Simulation summary

r2SCAN + one-dimensional multiphonon theory with HSE06 coupling gives an Au_Al center in wurtzite aluminium nitride in P6₃mc (μ_tot(q = 0) = 2 μB, μ_tot(q = -1) = 1 μB) (remark: from an extrapolated curve; other routes probably dominate; such values missed their lab check badly, and real capture can be far faster) a hole capture cross section by direct multiphonon emission at 300 K for the defect in charge state -1 of 5.9e-24 cm².

HSE06 + one-dimensional multiphonon theory predicts that a F_N-Sc_Ga pair in wurtzite gallium mononitride in P6₃mc (μ_tot(q = +1) = 1 μB, μ_tot(q = 0) = 0 μB) (remark: one charge is never the lowest (negative U); it has rearranged away from the named sites; from an extrapolated curve; such values missed their lab check badly, and real capture can be far faster) has a hole capture cross section by direct multiphonon emission at 300 K for the defect in charge state 0 of 6.2e-19 cm², a hole capture cross section by direct multiphonon emission at 150 K for the defect in charge state 0 of 5e-20 cm², a hole capture cross section by direct multiphonon emission at 450 K for the defect in charge state 0 of 3.6e-18 cm², a C_p (300 K, direct multiphonon capture, defect charge q = 0 before capture) of 6.2e-12 cm³/s and a thermal activation energy of σ_p near 300 K, hole capture by the defect in charge state 0 of 0.11 eV.

DD-r2SCAN + one-dimensional multiphonon theory with HSE06 coupling predicts that a Sn_In-W_In pair in indium gallium zinc oxide (InGaZnO₄) in P2/m (with cation order, pair on In (6×O, ⟨d⟩ = 2.19 Å) and In (6×O, ⟨d⟩ = 2.19 Å), m = 1 μB (q = +3), 2 μB (q = +2), metastable structure for q = +3) (remark: the pair isn't bound at some charges; from an extrapolated curve; such values missed their lab check badly, and real capture can be far faster) has a direct nonradiative multiphonon electron capture cross section at T = 300 K, initial charge state +3 of 2.4e-14 cm².

HISS + one-dimensional multiphonon theory with HSE06 coupling predicts that a vacancy of O in alpha-SnO in P4/nmm (net spin 0 μB at charge +2 and 1 μB at charge +1) (remark: one charge is never the lowest (negative U); such values missed their lab check badly, and real capture can be far faster) has a hole capture cross section by direct multiphonon emission at 300 K for the defect in charge state +1 of 2.5e-16 cm².

HSE06 + one-dimensional multiphonon theory predicts that a N_O-Hᵢ pair in cubic diindium trioxide (total magnetization (μB): 1 for q = +1, 0 for q = 0, metastable minimum for q = 0) (remark: one charge is never the lowest (negative U); other routes probably dominate; such values missed their lab check badly, and real capture can be far faster) has a direct nonradiative multiphonon electron capture cross section at T = 300 K, initial charge state +1 of 6e-17 cm², a direct nonradiative multiphonon electron capture cross section at T = 150 K, initial charge state +1 of 1.4e-16 cm², a direct nonradiative multiphonon electron capture cross section at T = 450 K, initial charge state +1 of 3.4e-17 cm², a C_n (300 K, direct multiphonon capture, defect charge q = +1 before capture) of 1.5e-09 cm³/s and an apparent activation energy for thermally activated electron capture, from σ_n(T) near 300 K, capture at charge +1 of -0.03 eV.

r2SCAN + one-dimensional multiphonon theory with HSE06 coupling gives a B_Si-P_Si pair in alpha-quartz silicon(IV) oxide in P3₂21 (total magnetization (μB): 1 for q = +1, 0 for q = 0, metastable minimum for q = 0) (remark: from an extrapolated curve; such values missed their lab check badly, and real capture can be far faster) a hole capture cross section by direct multiphonon emission at 300 K for the defect in charge state 0 of 1.3e-15 cm².

DD-r2SCAN + one-dimensional multiphonon theory with HSE06 coupling gives Au on Zn's site in wurtzite ZnO in P63mc (net spin 1 μB at charge +2 and 0 μB at charge +1) (remark: such values missed their lab check badly, and real capture can be far faster) a hole capture cross section by direct multiphonon emission at 300 K for the defect in charge state +1 of 1.4e-17 cm².

r2SCAN + one-dimensional multiphonon theory with HSE06 coupling predicts that Sb on In's site in zinc-blende InP in F-43m (net spin 0 μB at charge +2 and 1 μB at charge +1) (remark: other routes probably dominate; depends on where the coupling is taken; such values missed their lab check badly, and real capture can be far faster) has a hole capture cross section by direct multiphonon emission at 300 K for the defect in charge state +1 of 6.2e-19 cm².

HSE06 + one-dimensional multiphonon theory predicts that interstitial H in wurtzite BeO in P63mc (net spin 0 μB at charge +1 and 1 μB at charge 0, in a metastable form at charge +1) (remark: one charge is never the lowest (negative U); one vibration describes it poorly; from an extrapolated curve; near or past the s-wave limit, so it only shows fast capture; such values missed their lab check badly, and real capture can be far faster) has a direct nonradiative multiphonon electron capture cross section at T = 300 K, initial charge state +1 of 3.6e-13 cm², a direct nonradiative multiphonon electron capture cross section at T = 150 K, initial charge state +1 of 7.2e-13 cm², a direct nonradiative multiphonon electron capture cross section at T = 450 K, initial charge state +1 of 2.4e-13 cm², a C_n (300 K, direct multiphonon capture, defect charge q = +1 before capture) of 5.6e-06 cm³/s and an apparent activation energy for thermally activated electron capture, from σ_n(T) near 300 K, capture at charge +1 of -0.03 eV.

HSE06 + one-dimensional multiphonon theory gives a Tc_Ge center in rutile germanium(IV) oxide in P4₂/mnm (μ_tot(q = 0) = 3 μB, μ_tot(q = -1) = 2 μB) (remark: depends on where the coupling is taken; such values missed their lab check badly, and real capture can be far faster) a direct nonradiative multiphonon electron capture cross section at T = 300 K, initial charge state 0 of 5.2e-18 cm², a direct nonradiative multiphonon electron capture cross section at T = 150 K, initial charge state 0 of 6.4e-18 cm², a direct nonradiative multiphonon electron capture cross section at T = 450 K, initial charge state 0 of 5.2e-18 cm², a C_n (300 K, direct multiphonon capture, defect charge q = 0 before capture) of 1.2e-10 cm³/s and an apparent activation energy for thermally activated electron capture, from σ_n(T) near 300 K, capture at charge 0 of 0.00 eV.

DD-r2SCAN + one-dimensional multiphonon theory with HSE06 coupling gives an Al_Si-Al_Si pair in diamond cubic elemental silicon in Fd-3m (μ_tot(q = -1) = 1 μB, μ_tot(q = -2) = 0 μB) (remark: the pair isn't bound at some charges; from an extrapolated curve; other routes probably dominate; such values missed their lab check badly, and real capture can be far faster) a hole capture cross section by direct multiphonon emission at 300 K for the defect in charge state -2 of 1.2e-24 cm².

r2SCAN + one-dimensional multiphonon theory with HSE06 coupling predicts that a C_Si-Ge_Si pair in beta-trisilicon tetranitride in P6₃/m (μ_tot(q = -1) = 1 μB, μ_tot(q = -2) = 0 μB) (remark: such values missed their lab check badly, and real capture can be far faster) has a direct nonradiative multiphonon electron capture cross section at T = 300 K, initial charge state -1 of 4.4e-16 cm².